DFT results

With r²SCAN+D3(BJ)-ATM+SOC, we obtain for titanium hafnium aluminum carbide (Ti3HfAl2C2) [P3m1, #156] a mean density of states in a window of roughly ±0.2 eV centred on EF of 0.318 states/eV per atom.
With r2SCAN meta-GGA, we obtain for B2CdO6Pb [R-3, #148] (ε_biax = +1.2% in the (10-10) plane) a lowest optical-branch frequency at the BZ center (negative for an imaginary mode) of 113.6 cm-1, an orientationally averaged electronic relative permittivity εr,∞ of 4.118 and a direction-averaged n(0) of 2.029.